Simulation summary

Crystal & Case & Method & Remark & Fermi contact hyperfine parameter a of ⁷⁷Se [MHz] & Axial part b of the ⁷⁷Se hyperfine interaction (A∥ = a_iso + 2b) [MHz] \\
\hline
Si & Se_Si-O_i pair, charge +1, spin 1/2, about Cs symmetry, nucleus: Se with 4 Si at 2.43 to 2.59 Å, part of the defect, 2.59 Å from the atom with the most spin & PBEsol on HSE06 geometries & probably depends on the cell's size; the isotropic part lacks core polarization; in a test radical the isotropic part was over 25% off the all-electron value & 1156 & -3.88 \\